{"formula": "tetragonal SiO₂ (silica)", "sg": "#92", "case": "α-cristobalite structure, in tension along [110], other stresses relaxed", "xc": "r²SCAN", "remark": "the structure may change to another form before the highest stress; past the first instability in r2SCAN", "interatomic distance of the most elongated Si-O neighbor pair at 52.5% strain in tension [Å]": 1.766, "interatomic distance of the most elongated Si-O neighbor pair at 53.8% strain in tension [Å]": 1.805}